DFT results

We ran DFT (r2SCAN) on Sr3(AsO4)2 (R-3c) (nonmagnetic calculation) and found that its mass density is 4.96 g/cm^3 and its cohesive energy E_c is 5.12 eV per atom.
We ran DFT (r2SCAN) on Cu3PSe4 (Pmn21) and found that its mass density is 5.48 g/cm^3, its decomposition energy (negative if stable) is -18 meV/atom and its cohesive energy E_c is 3.36 eV per atom.
When intermetallic CoOs3 (P63/mmc) is calculated with DFT (r2SCAN), the mass density is 20.01 g/cm^3, the decomposition energy (negative if stable) is 129 meV/atom, the cohesive energy E_c is 7.14 eV per atom and the density of states at the Fermi energy is 0.71 per eV per atom.
When NaCd (Fd-3m) is calculated with DFT (r2SCAN), the mass density is 4.69 g/cm^3, the decomposition energy (negative if stable) is 10 meV/atom, the cohesive energy E_c is 1.18 eV per atom and the density of states at the Fermi energy is 0.40 per eV per atom.
We ran r²SCAN+U on Na2MnGeO4 (Pc) and found that its mass density is 3.56 g/cm^3 and its decomposition energy (negative if stable) is -16 meV/atom.
When ScNb3C4 (Cmmm) is calculated with DFT (r2SCAN), the mass density is 6.74 g/cm^3, the decomposition energy (negative if stable) is -5 meV/atom, the cohesive energy E_c is 7.45 eV per atom and the density of states at the Fermi energy is 0.29 per eV per atom.
We ran DFT (r2SCAN) on TlAg7(P2O7)4 (P1) and found that its mass density is 4.92 g/cm^3, its decomposition energy (negative if stable) is 13 meV/atom and its cohesive energy E_c is 4.53 eV per atom.
We ran r²SCAN+rVV10 on the barium silver oxide Ba6AgO2 (C2/c) and found that its mass density is 3.98 g/cm^3, its decomposition energy (negative if stable) is 55 meV/atom, its cohesive energy E_c is 3.73 eV per atom and its density of states at the Fermi energy is 0.38 per eV per atom.
When the niobium cobalt silicide NbCoSi (Pnma) is calculated with r²SCAN+rVV10, the mass density is 7.60 g/cm^3, the cohesive energy E_c is 6.23 eV per atom and the density of states at the Fermi energy is 0.249 per eV per atom.
When Ra4SrHf5O15 (R-3m) is calculated with DFT (r2SCAN), the mass density is 9.53 g/cm^3, the decomposition energy (negative if stable) is 11 meV/atom and the cohesive energy E_c is 6.86 eV per atom.
We ran DFT (r2SCAN) on LuSiB (P-6m2) and found that its mass density is 8.46 g/cm^3, its decomposition energy (negative if stable) is -5 meV/atom, its cohesive energy E_c is 5.75 eV per atom and its density of states at the Fermi energy is 0.15 per eV per atom.
When the lithium scandium oxide Li5ScO4 (Pbca) is calculated with DFT (r2SCAN), the mass density is 2.39 g/cm^3, the decomposition energy (negative if stable) is 70 meV/atom and the cohesive energy E_c is 4.75 eV per atom.
We ran DFT (r2SCAN) on intermetallic HfBi2 (Pnnm) and found that its mass density is 12.28 g/cm^3, its decomposition energy (negative if stable) is 10 meV/atom, its cohesive energy E_c is 3.81 eV per atom and its density of states at the Fermi energy is 0.22 per eV per atom.
We ran r²SCAN+rVV10 on ordered Ga0.5Al0.5As0.5P0.5 (Pmm2) and found that its mass density is 3.93 g/cm^3, its decomposition energy (negative if stable) is 23 meV/atom and its cohesive energy E_c is 3.91 eV per atom.
We ran DFT (r2SCAN) on the iridium silicide Ir3Si5 (P21/c) and found that its mass density is 10.07 g/cm^3, its decomposition energy (negative if stable) is -48 meV/atom and its cohesive energy E_c is 6.25 eV per atom. In experiments on Ir3Si5 (P21/c), the density is 10.17 g/cm³ (monoclinic).
We ran r²SCAN+rVV10 on Cu2HgSnTe2Se2 (C2) and found that its mass density is 6.63 g/cm^3, its decomposition energy (negative if stable) is 23 meV/atom and its cohesive energy E_c is 3.09 eV per atom.